{"formula": "NbMo2Pt intermetallic", "sg": "No. 40", "case": "(110) slab, 10.2 Å thick", "xc": "MS1", "vacuum work function [eV]": 4.30}
{"formula": "Ti3Mo2Zn intermetallic", "case": "(101) surface slab, thickness ≈ 9 Å, indexed as {310} in the underlying cubic cell", "xc": "HSE06", "vacuum work function [eV]": 3.27}
{"formula": "Mn4CoAl5 intermetallic", "sg": "No. 123", "case": "(110) slab, 3.9 Å thick", "xc": "HSE06", "vacuum work function [eV]": 4.29}
{"formula": "zirconium titanium tantalum nitride (ZrTi2TaN4)", "sg": "No. 10", "case": "vanadium replacing tantalum, 1 of 4 replaced", "xc": "HSE06", "remark": "doubtful", "net magnetic moment of the simulation cell (spin only) [Bohr magnetons]": 1.867}
{"formula": "F3Li2NaO3W", "sg": "No. 146", "xc": "HSE06+BSE", "binding energy of the lowest zero-momentum exciton [eV]": 3.123, "spectral position of the lowest-energy bright exciton [eV]": 4.010, "BSE refractive index at 589 nm": 1.764}
{"formula": "strontium gold germanide (Sr2AuGe3)", "sg": "No. 69", "xc": "r²SCAN", "unit-cell edge length a [angstrom]": 8.656, "b-axis length [angstrom]": 9.285, "length of lattice vector c [angstrom]": 14.95}
{"formula": "AuGa", "sg": "P63/mmc", "xc": "r²SCAN", "N(E) within ~0.2 eV of EF [states/eV per atom]": 0.320, "average Fermi velocity [10⁵ m/s]": 11.10}
{"formula": "CrRh2Sn intermetallic", "sg": "No. 139", "case": "In_Sn, 1 of 8 replaced", "xc": "r²SCAN", "N(E) within ~0.4 eV of EF [states/eV per atom]": 0.525, "spin polarization around the Fermi energy [%]": 0.32, "net magnetic moment of the simulation cell (spin only) [Bohr magnetons]": 0.168, "largest local spin magnetic moment μ_spin [Bohr magnetons]": 3.213}
{"formula": "MgHg2SSe2", "sg": "Cmc21", "xc": "PET-OMAD-S (machine-learned potential)", "ΔHf [eV/atom]": -0.56}
{"formula": "hafnium tantalum niobium carbide (Hf4Ta2NbC7)", "sg": "No. 12", "xc": "r²SCAN", "crystal density [g/cm^3]": 12.56, "average distance from each atom to its closest neighbor [angstrom]": 2.259, "unit-cell edge length a [angstrom]": 10.70, "b-axis length [angstrom]": 3.219, "length of lattice vector c [angstrom]": 9.663, "lattice angle β of the conventional cell [degrees]": 95.80}
{"formula": "TaWMo2 intermetallic", "case": "(010) surface slab, thickness: approx. 9 Å, indexing: ordered cell, substitution: Ti for outermost Mo", "xc": "HISS+SOC", "calculated VBM–CBM gap [eV]": 0.00}
{"formula": "Ti5IrGa2 intermetallic", "sg": "No. 139", "case": "(100) slab, 9.0 Å thick", "xc": "HSE06", "N(E) within ~0.2 eV of EF [states/eV per atom]": 0.661}